DFT results

crystal; space group; system; method; remark; result; measured
Ti2CS2; I4/mmm; at 8 GPa; r2SCAN meta-GGA; doubtful; density of states N(E) averaged over approximately EF ± 0.2 eV 0.266 states/eV per atom; -
HoOs2Sn2; I4/mmm; -; r2SCAN meta-GGA; -; "density of states N(E) averaged over approximately EF ± 0.2 eV 1.161 states/eV per atom; spin polarization near the Fermi level -42.85 %; largest on-site spin moment 3.752 Bohr magnetons"; -
Ni; Fm-3m; -; DFT (PBEsol); -; "density of states N(E) averaged over approximately EF ± 0.2 eV 1.627 states/eV per atom; average electron speed at the Fermi level 2.962 10⁵ m/s; spin polarization near the Fermi level -79.63 %; largest on-site spin moment 0.701 Bohr magnetons"; ordered moment = 0.6 μB (fcc, for Ni, 0 K, neutron diffraction)
ordered Ta0.4Nb0.6As; R-3m; -; r2SCAN meta-GGA; -; density of states N(E) averaged over approximately EF ± 0.2 eV 0.748 states/eV per atom; -
Cu2MgSiO4; P-3m1; -; DFT (PBEsol); doubtful; density of states N(E) averaged over approximately EF ± 0.2 eV 0.319 states/eV per atom; -
Na2MnCoAs2; P-4m2; -0.8% (110) biaxial strain; WC; doubtful; "density of states N(E) averaged over approximately EF ± 0.2 eV 0.626 states/eV per atom; spin polarization near the Fermi level 9.16 %; largest on-site spin moment 2.642 Bohr magnetons"; -
CuCrSe2; R-3m; -; r2SCAN meta-GGA; -; "density of states N(E) averaged over approximately EF ± 0.2 eV 0.194 states/eV per atom; average electron speed at the Fermi level 4.318 10⁵ m/s; spin polarization near the Fermi level 71.40 %; largest on-site spin moment 3.314 Bohr magnetons"; -
Si5C3Ge2; R3m; -; DFT (PBE); doubtful: the k-mesh, or the interpolation on it, may be too coarse; density of states N(E) averaged over approximately EF ± 0.2 eV 0.210 states/eV per atom; -